Calculated properties

When a (11-20)-oriented surface of ordered In0.5Ga0.5Sb (P3m1) (4.5 Å film) is calculated with r2SCAN+rVV10, the electron affinity is 3.79 eV.
We ran MACE-MPA-0 (machine-learned potential) on a neutral carbon interstitial defect (C_i) in murashkoite (FeP) (32-atom cell, Fe-rich) and found that its defect formation energy is 3.00 eV.
In experiments on TiS2 (P-3m1), the formation enthalpy is -97.3 kcal/mol (α, 298 K). We ran r²SCAN on TiS2 (P-3m1) (remark: doubtful: it includes the strain energy of another functional's geometry) and found that its energy of formation is -1.50 eV per atom.
When BaSrHf2O6 (I-42m) is calculated with GGA-PBEsol, the calculated band gap is 3.76 eV.
We ran r²SCAN on ordered Sn0.5Si0.5C (P-4m2) and found that its volume is 12.9 Å³ per atom.
When Mg3Cd2Zn3S8 (Cmm2) is calculated with GGA-PBE, the calculated band gap is 2.20 eV.
We ran LDA on the (110) surface of Zr5CN4 (I4/mmm) (6.9 Å film) (remark: doubtful: it includes the strain energy of another functional's geometry) and found that its surface energy is 1.86 J/m².
When a 2D sheet of TiSSe (R3m) (5 layers) is calculated with PBE+D3(BJ) (remark: doubtful), the ionization potential is 5.90 eV.
When the (100) surface of TiAu2 (I4/mmm) (6.8 Å film) is calculated with GGA-PBEsol, the density of states within about 0.2 eV of the Fermi level is 0.994 states/eV per atom, the spin polarisation near the Fermi level is 45.30 % and the largest spin moment on one atom is 0.956 μB.
We ran MACE-MPA-0 (machine-learned potential) on neutral antisite rhenium on the molybdenum sublattice (Re_Mo) (site 1 of 2) in Mo3ReS8 (Imm2) (24-atom cell, from the pure elements) (remark: doubtful: it includes the strain energy of another functional's geometry) and found that its defect formation energy is 1.33 eV.
When the (010) surface of InGaAlP3 (Cm) (5.9 Å film) is calculated with HSE06@PBE, the calculated smallest direct gap is 1.565 eV.
We ran r²SCAN on a (100) thin film of HfSi (about 14 Å thick, with Ti for the outermost Hf) and found that its work function is 3.04 eV.